Co2Pt [C2/m, monoclinic] / DFT-r2SCAN / average Co Bader charge: 0.39 e / average Pt Bader charge: -0.78 e
La3Fe13B2 [P6/mmm, hexagonal] / DFT-r2SCAN / average La Bader charge: 1.32 e / average Fe Bader charge: -0.17 e / average B Bader charge: -0.89 e